Within r2SCAN with half a core hole, an O atom (neighbours Zn at 1.97 Å (which has 4 O), In at 2.15 Å (4 O), In at 2.22 Å (6 O), In at 2.34 Å (6 O); 2.69 Å from the defect) at an O vacancy (charge +2; the missing O was bonded to 3 In; nearest metals In at 2.0 Å, In at 2.5 Å, In at 3.4 Å, In at 3.5 Å and In at 3.7 Å) in In-Zn-O in the amorphous phase (In:Zn at. ratio 2:1) (smeared by 1 eV, energy axis anchored to the peak position measured for ZnO) (remark: not checked against measurements; a learned potential made the glass) is found to have an O K-edge XAS peak cross-section (1st of 2 peaks) of 1.20 Mb and a X-ray absorption cross-section σ at the 2nd of 2 O K-edge peaks of 0.74 Mb.

An O atom (neighbours Zn at 2.04 Å (which has 4 O), In at 2.11 Å (6 O), In at 2.30 Å (6 O), In at 2.36 Å (6 O)) in amorphous In-Ga-Zn-O (In:Ga:Zn = 5:1:6) (pristine structure from quench run 7, 1 eV line broadening, absolute energy scale set by the measured peak of ZnO) was studied in r2SCAN with a full core hole (remark: not checked against measurements; a learned potential made the glass), where its O K-edge XAS peak cross-section (1st of 2 peaks) equals 1.34 Mb and its X-ray absorption cross-section σ at the 2nd of 2 O K-edge peaks equals 0.66 Mb.

An O atom (neighbours Ga at 1.86 Å (which has 4 O), Ga at 1.88 Å (4 O), Zn at 2.02 Å (4 O); 3.78 Å from the defect) at an O vacancy (charge 0; the missing O was bonded to 1 Ga and 2 Zn; nearest metals Zn at 1.4 Å, Ga at 1.5 Å, Zn at 2.2 Å, Ga at 3.2 Å and Ga at 3.5 Å) in Ga-Zn-O in the amorphous phase (Ga:Zn at. ratio 1:2) (smeared by 1 eV, energy axis anchored to the peak position measured for ZnO) was studied in LAK with a full core hole on r2SCAN geometries (remark: not checked against measurements; a learned potential made the glass), where its O K-edge XAS peak cross-section (1st of 2 peaks) equals 1.20 Mb and its X-ray absorption cross-section σ at the 2nd of 2 O K-edge peaks equals 0.38 Mb.

Within LAK with a full core hole on r2SCAN geometries, an O atom (neighbours Ga at 1.84 Å (which has 4 O), Zn at 1.89 Å (4 O), Zn at 1.95 Å (4 O)) in low-density amorphous structure of InGaZnO₄ at 5.53 grams per cubic centimetre (pristine structure from quench run 8, 1 eV line broadening, absolute energy scale set by the measured peak of ZnO) (remark: not checked against measurements; a learned potential made the glass) is found to have an O K-edge XAS peak cross-section (1st of 2 peaks) of 1.25 Mb and a X-ray absorption cross-section σ at the 2nd of 2 O K-edge peaks of 0.39 Mb.

An O atom (neighbours Zn at 1.87 Å (which has 3 O), In at 2.17 Å (6 O), In at 2.20 Å (5 O), In at 2.25 Å (5 O); 2.56 Å from the defect) at an O vacancy (charge +2; the missing O was bonded to 2 In, 1 Ga and 1 Zn; nearest metals In at 2.4 Å, In at 2.5 Å, Zn at 2.6 Å, Ga at 2.8 Å and Zn at 2.9 Å) in amorphous In-Ga-Zn-O (In:Ga:Zn = 2:1:3) (smeared by 1 eV, energy axis anchored to the peak position measured for ZnO) was studied in r2SCAN with a full core hole (remark: not checked against measurements; a learned potential made the glass), where its O K-edge XAS peak cross-section (1st of 3 peaks) equals 1.37 Mb, its X-ray absorption cross-section σ at the 2nd of 3 O K-edge peaks equals 0.63 Mb and its maximum cross-section of the 3rd of 3 peaks in the O K-edge absorption spectrum equals 0.54 Mb.

An O atom (neighbours Ga at 1.95 Å (which has 5 O), Zn at 1.96 Å (4 O), Zn at 2.00 Å (4 O), In at 2.10 Å (4 O)) in amorphous In-Ga-Zn-O (In:Ga:Zn = 2:1:2) (pristine structure from quench run 7, 1 eV line broadening, absolute energy scale set by the measured peak of ZnO) was studied in LAK with a full core hole on r2SCAN geometries (remark: not checked against measurements; a learned potential made the glass), where its O K-edge XAS peak cross-section (1st of 2 peaks) equals 1.03 Mb and its X-ray absorption cross-section σ at the 2nd of 2 O K-edge peaks equals 1.24 Mb.

An O atom (neighbours In at 2.06 Å (which has 5 O), In at 2.08 Å (5 O), In at 2.08 Å (5 O); 2.52 Å from the defect) at an O vacancy (charge +2; the missing O was bonded to 4 In; nearest metals In at 2.4 Å, In at 2.4 Å, In at 2.4 Å, In at 2.5 Å and In at 3.1 Å) in amorphous form of In₂O₃ (smeared by 1 eV, energy axis anchored to the peak position measured for ZnO) was studied in r2SCAN with a full core hole (remark: not checked against measurements; a learned potential made the glass), where its O K-edge XAS peak cross-section (1st of 5 peaks) equals 0.97 Mb, its X-ray absorption cross-section σ at the 2nd of 5 O K-edge peaks equals 0.53 Mb, its maximum cross-section of the 3rd of 5 peaks in the O K-edge absorption spectrum equals 0.51 Mb, its O K-edge XAS peak cross-section (peak 4 of 5) equals 0.57 Mb and its O K-edge XAS peak cross-section (peak 5 of 5) equals 0.52 Mb.

An O atom (neighbours Ga at 1.83 Å (which has 4 O), Ga at 1.99 Å (5 O), In at 2.18 Å (6 O)) in amorphous In-Ga-Zn oxide (In:Ga:Zn = 2:3:1) (defect-free, quenched sample 7, 1 eV broadening, energy scale calibrated to ZnO's measured peak) was studied in r2SCAN with a full core hole (remark: not checked against measurements; a learned potential made the glass), where its O K-edge XAS peak cross-section (1st of 4 peaks) equals 0.87 Mb, its X-ray absorption cross-section σ at the 2nd of 4 O K-edge peaks equals 0.86 Mb, its maximum cross-section of the 3rd of 4 peaks in the O K-edge absorption spectrum equals 0.89 Mb and its O K-edge XAS peak cross-section (peak 4 of 4) equals 0.38 Mb.

Within r2SCAN with a full core hole, an O atom (of a hydroxyl; neighbours Zn at 2.07 Å (which has 5 O), Zn at 2.13 Å (4 O), In at 2.36 Å (6 O); H at 0.968 Å; 0.97 Å from the defect) at interstitial H (charge +1; as a hydroxyl; nearest metals Zn at 2.5 Å, Zn at 2.5 Å, Zn at 2.7 Å, Zn at 2.7 Å and In at 2.8 Å) in amorphous In-Zn oxide (In:Zn = 1:2) (1 eV broadening, energy scale calibrated to ZnO's measured peak) (remark: not checked against measurements; a learned potential made the glass) is found to have an O K-edge XAS peak cross-section (1st of 4 peaks) of 0.96 Mb, a X-ray absorption cross-section σ at the 2nd of 4 O K-edge peaks of 1.03 Mb, a maximum cross-section of the 3rd of 4 peaks in the O K-edge absorption spectrum of 0.81 Mb and an O K-edge XAS peak cross-section (peak 4 of 4) of 0.42 Mb.

Within r2SCAN with a full core hole, an O atom (neighbours In at 2.01 Å (which has 4 O), In at 2.07 Å (6 O), In at 2.10 Å (6 O)) in In-Zn-O in the amorphous phase (In:Zn at. ratio 1:1) (pristine structure from quench run 7, 1 eV line broadening, absolute energy scale set by the measured peak of ZnO) (remark: not checked against measurements; a learned potential made the glass) is found to have an O K-edge XAS peak cross-section (1st of 4 peaks) of 0.89 Mb, a X-ray absorption cross-section σ at the 2nd of 4 O K-edge peaks of 0.67 Mb, a maximum cross-section of the 3rd of 4 peaks in the O K-edge absorption spectrum of 0.72 Mb and an O K-edge XAS peak cross-section (peak 4 of 4) of 0.37 Mb.

Within LAK with a full core hole on r2SCAN geometries, an O atom (neighbours Ga at 1.91 Å (which has 5 O), Zn at 2.03 Å (5 O), Zn at 2.06 Å (4 O), In at 2.11 Å (6 O)) in amorphous In-Ga-Zn-O (In:Ga:Zn = 1:4:1) (pristine structure from quench run 7, 1 eV line broadening, absolute energy scale set by the measured peak of ZnO) (remark: not checked against measurements; a learned potential made the glass) is found to have a σ_peak of the O K-edge absorption (single peak) of 1.23 Mb.

Within r2SCAN with half a core hole, an O atom (of a hydroxyl; neighbours Zn at 2.03 Å (which has 3 O), In at 2.23 Å (6 O); H at 0.985 Å; 0.98 Å from the defect) at interstitial H (charge +1; as a hydroxyl; nearest metals Zn at 2.4 Å, In at 2.6 Å, Zn at 2.8 Å, Ga at 3.2 Å and Ga at 3.4 Å) in amorphous In-Ga-Zn oxide (In:Ga:Zn = 3:2:1) (1 eV broadening, energy scale calibrated to ZnO's measured peak) (remark: not checked against measurements; a learned potential made the glass) is found to have an O K-edge XAS peak cross-section (1st of 3 peaks) of 0.77 Mb, a X-ray absorption cross-section σ at the 2nd of 3 O K-edge peaks of 1.29 Mb and a maximum cross-section of the 3rd of 3 peaks in the O K-edge absorption spectrum of 0.51 Mb.

Within r2SCAN with half a core hole, an O atom (of a hydroxyl; neighbours Ga at 1.92 Å (which has 5 O), Ga at 2.04 Å (5 O); H at 0.973 Å; 0.97 Å from the defect) at interstitial H (charge +1; as a hydroxyl; nearest metals Ga at 2.4 Å, Ga at 2.4 Å, Ga at 2.7 Å, Ga at 2.8 Å and Ga at 3.0 Å) in In-Ga-O in the amorphous phase (In:Ga at. ratio 1:2) (smeared by 1 eV, energy axis anchored to the peak position measured for ZnO) (remark: not checked against measurements; a learned potential made the glass; includes a lasting rearrangement of the glass) is found to have an O K-edge XAS peak cross-section (1st of 3 peaks) of 1.25 Mb, a X-ray absorption cross-section σ at the 2nd of 3 O K-edge peaks of 1.26 Mb and a maximum cross-section of the 3rd of 3 peaks in the O K-edge absorption spectrum of 0.46 Mb.

The mean spectrum of 8 random O atoms in amorphous In-Ga-Zn-O (In:Ga:Zn = 1:2:1) (pristine structure from quench run 8, 1 eV line broadening, absolute energy scale set by the measured peak of ZnO) was studied in r2SCAN with half a core hole (remark: not checked against measurements; a learned potential made the glass), where its σ_peak of the O K-edge absorption (single peak) equals 0.99 Mb.

Within r2SCAN with half a core hole, an O atom (neighbours Ga at 1.91 Å (which has 4 O), Zn at 1.92 Å (4 O), Zn at 1.98 Å (4 O), Zn at 2.17 Å (4 O); 3.84 Å from the defect) at an O vacancy (charge 0; the missing O was bonded to 2 Ga and 1 Zn; nearest metals Ga at 1.5 Å, Ga at 1.7 Å, Ga at 3.5 Å, Ga at 3.6 Å and Zn at 3.6 Å) in Ga-Zn-O in the amorphous phase (Ga:Zn at. ratio 1:1) (smeared by 1 eV, energy axis anchored to the peak position measured for ZnO) (remark: not checked against measurements; a learned potential made the glass; includes a lasting rearrangement of the glass) is found to have an O K-edge XAS peak cross-section (1st of 2 peaks) of 1.41 Mb and a X-ray absorption cross-section σ at the 2nd of 2 O K-edge peaks of 0.52 Mb.

An O atom (neighbours Ga at 1.83 Å (which has 4 O), Zn at 1.90 Å (4 O), In at 2.11 Å (6 O)) in amorphous In-Ga-Zn-O (In:Ga:Zn = 2:1:1) (pristine structure from quench run 7, 1 eV line broadening, absolute energy scale set by the measured peak of ZnO) was studied in LAK with a full core hole on r2SCAN geometries (remark: not checked against measurements; a learned potential made the glass), where its O K-edge XAS peak cross-section (1st of 3 peaks) equals 0.78 Mb, its X-ray absorption cross-section σ at the 2nd of 3 O K-edge peaks equals 0.86 Mb and its maximum cross-section of the 3rd of 3 peaks in the O K-edge absorption spectrum equals 0.91 Mb.